{"formula": "Cu3Ge", "sg": "P63/mmc", "case": "(10-11) surface, 12.2 Å film", "xc": "r²SCAN", "electronic DOS in a window of about ±0.2 eV centered on the Fermi energy [states/eV per atom]": 0.297}